Calculations on vanadium replacing Sn in tetragonal rutile tin dioxide (charge +1, defect conc. 1E20 cm-3, w/o free-carrier scattering) with HSE06 (partly with r²SCAN force constants) + T-matrix and Boltzmann transport (remark: the same calculation in r2SCAN missed its lab check on dopants that give free carriers; the defect's scattering is probably a little low; the change in the bonds probably reaches beyond the atoms calculated; rough, as an atom is too loosely held to be harmonic) yield an average phonon-defect relaxation rate 1/τ at 1.5 THz, force-constant change only of 1.4 ns⁻¹, an average phonon-defect relaxation rate 1/τ at 2 THz, force-constant change only of 6.1 ns⁻¹, an average phonon-defect relaxation rate 1/τ at 3 THz, force-constant change only of 100 ns⁻¹, an average phonon-defect relaxation rate 1/τ at 4 THz, force-constant change only of 79 ns⁻¹, an average phonon-defect relaxation rate 1/τ at 6 THz, force-constant change only of 48 ns⁻¹ and an average phonon-defect relaxation rate 1/τ at 8 THz, force-constant change only of 95 ns⁻¹.

Calculations on N on O's site in a stack of monoclinic HfO<sub>2</sub>(010) between TiN(001) electrodes with 7.5 more O per nm² (in monoclinic HfO<sub>2</sub>, 10.0 Å from the outermost electrode layer at interface 1, site with 3 Hf nearest neighbours, areal density 9.4×10¹³ cm⁻²) with r²SCAN (remark: one site in one model; not checked against measurements) yield an E<sub>form</sub> (E<sub>F</sub> = electrode Fermi level, μ referenced to molecular N<sub>2</sub> and O<sub>2</sub>) of 4.39 eV.

With LDA, we obtain for rock salt GaN with Zn on 33.3% of the cation sites and Ta on 16.7% of the cation sites (stress-free, one quasi-random Ga24Zn16Ta8N48 cell) (remark: the same calculation in r2SCAN+rVV10 missed its lab check) a ΔE relative to wurtzite of 454.5 meV per formula unit.

Calculations on Hf(NO3)4 adsorbed on a full inhibitor layer of acetic acid (bound by AcOH → C2H3O2* + ½ H2; 7.4 per nm²) on pristine W(110) (simulation cell cross-section 1.48 nm²) with rev-vdW-DF2//r²SCAN+rVV10 (remark: not checked against measurements; its electronic state is in doubt; the adsorbed precursor is ionized, so this holds only at about one per cell) yield a molecular adsorption energy (negative if bound) of -0.89 eV.

With a collision-limit estimate on ωB97M-V//PBE0-D3(BJ), we obtain for the gas-phase reaction Si(NiPr2)(OMe)3 → Si(OMe)3 + NiPr2 (remark: not checked against measurements) a log₁₀ of the upper-bound high-pressure-limit rate coefficient in s⁻¹ at 200 °C of -26.9, a log₁₀ of the upper-bound high-pressure-limit rate coefficient in s⁻¹ at 300 °C of -18.6 and a log₁₀ of the upper-bound high-pressure-limit rate coefficient in s⁻¹ at 400 °C of -12.8.

With r²SCAN-D4//ωB97X-D3(BJ), we obtain for the gas-phase dissociative ionization e⁻ + Nb(NtBu)(OH) → Nb(NtBu) + OH⁺ + 2 e⁻ (remark: not checked against measurements; a ground state's spin is unsure) a thermodynamic energy threshold E<sub>thr</sub> at 0 K of 17.73 eV.

Calculations on cyclo[CH(O)CH<sub>2</sub>CHCHCHCH]* on Ru(10-15) with optB88-vdW//rev-vdW-DF2 (remark: the same calculation in rev-vdW-DF2 missed its lab check) yield a ΔE<sub>f</sub> (vs. H<sub>2</sub>O(g), CH<sub>4</sub>(g), H<sub>2</sub>(g)) of 4.20 eV.

Calculations on NH<sub>2</sub>OH + Ge(OH)<sub>2</sub>(GeH<sub>3</sub>)<sub>2</sub> → Ge(OH)<sub>2</sub>(GeH<sub>3</sub>)(ONH<sub>2</sub>) + GeH<sub>4</sub> (in water) (solutes in molecular (undissociated) form, 1 M in pure water, implicit solvation only) with DLPNO-CCSD(T)/CBS//B3LYP-D4 plus ωB97M-V/SMD solvation (remark: checked against only a few measurements) yield a Gibbs free energy of reaction at 25 °C of -14.1 kJ mol⁻¹.